With r2SCAN, we obtain for orthorhombic Ca2LaS3 (Immm) a spectral extent of optical hyperbolicity of 0.00 eV and a mean imaginary part of the interband dielectric function from 800 to 2500 nm of 1.0.
With r2SCAN, we obtain for IrPtB (P21/m) a R at λ = 450 nm of 49 %, a R at λ = 550 nm of 59 %, a R at λ = 633 nm of 66 % and a R at λ = 650 nm of 66 %.